Cu3Al (I4/mmm), wavelength: 2480, thickness: 10 by r2SCAN, for the best-conducting or the mean polarisation => lowest plasmon excitation energy (polarization-averaged or polarized along the best-conducting direction) 17.93 eV